First-principles data

Q: What does B2GP-PLYP-D3(BJ)//ωB97X-D3(BJ) give for the electron-induced loss of a singly charged fluorine cation from gas-phase AsF<sub>3</sub> leaving neutral AsF<sub>2</sub> and 2 free electrons (remark: not checked against measurements)?
A: The thermochemical threshold energy at 0 K is 22.30 eV.

Q: What does PBEsol give for the fcc Rh(111) / CsCl-type NiAl(110) junction (listed from the bottom up, matched at 13:7 surface cells, strained by up to 0.8%, close-packed rows parallel) (remark: the same calculation in r2SCAN missed its lab check; an idealized interface)?
A: The work of adhesion (between the lower Rh and the upper NiAl) is 4.35 J/m².